At the DFT-r2SCAN level, Sc$_2$Zn$_{16}$Ge [R3m] shows a mean Bader basin volume (Sc) of 12.8 Å³, a mean Bader basin volume (Zn) of 15.1 Å³ and a mean Bader basin volume (Ge) of 20.2 Å³. At the DFT-r2SCAN level, Zr$_2$NiGa$_8$ [P4/mmm] shows a mean Bader basin volume (Zr) of 14.7 Å³, a mean Bader basin volume (Ni) of 13.5 Å³ and a mean Bader basin volume (Ga) of 17.2 Å³. According to DFT-r2SCAN, PbCuAsS$_3$ [Pmn2$_1$] has a mean Bader basin volume (Pb) of 25.1 Å³, a mean Bader basin volume (Cu) of 13.3 Å³, a mean Bader basin volume (As) of 22.8 Å³ and a mean Bader basin volume (S) of 25.8 Å³. According to DFT-r2SCAN, antiperovskite Ni$_3$ZnN has a mean Bader basin volume (Ni) of 10.6 Å³, a mean Bader basin volume (Zn) of 12.3 Å³ and a mean Bader basin volume (N) of 7.6 Å³.